Os4YGe2 (space group P42/mnm, #136) / DFT (PBEsol) / shear modulus 101 GPa / Young's modulus 266 GPa
Zn6P3N (space group P42/nmc, #137) / DFT (r2SCAN) / formation energy -0.18 eV/atom
Mo2N(100) (anti-anatase structure)/Cu(001) interface / r2SCAN+rVV10 / work of separation 2.97 J/m² / work of adhesion (at most twice the metal's surface energy) 2.97 J/m² / contact angle 61.9 degrees / spacing 2.05 Å
YCu5(0001)/Mg3Sb2(01-11), coincidence cell 2 / r2SCAN+rVV10 / shortest distance across 2.64 Å / interface dipole -0.562 eV
V2AlC(10-10)/AlN(10-10) / r2SCAN+rVV10 / shortest distance across 1.87 Å / interface dipole 0.442 eV
Al3IrNi2Y3 (space group P-62m, #189), (30-31)-oriented surface, spin-unpolarized / DFT (r2SCAN) / surface energy 1.53 J/m2
P4/nmm SnO(001) on P3121 Se(10-10) / r2SCAN+rVV10 with HSE06 band edges / valence offset (film less substrate) 0.933 eV / conduction offset (film less substrate) -0.400 eV
Mg2Si(110)/BaSiN2(010) / r2SCAN+rVV10 / work of separation 0.638 J/m² / shortest distance across 2.15 Å / interface dipole 3.22 eV
Ga0.875Al0.125As–Ga0.5625Al0.4375As heterointerface, pseudomorphic on GaAs(001) / HSE06 + SOC / electron barrier from the first layer into the second 0.295 eV / hole barrier from the first layer into the second 0.181 eV / calculated first layer's gap 1.44 eV / calculated second layer's gap 1.92 eV
film of CaF2(111) on hexagonal Si3N4(0001) / r2SCAN+rVV10 with HSE06 band edges / valence offset (film less substrate) -5.08 eV / conduction offset (film less substrate) -1.38 eV
InTe(100)/KCl(100) / r2SCAN+rVV10 / shortest distance across 3.43 Å / interface dipole 1.07 eV
KNbO3(010)/cubic CdS(110) / r2SCAN+rVV10 / work of separation 0.931 J/m² / shortest distance across 2.55 Å / interface dipole -0.443 eV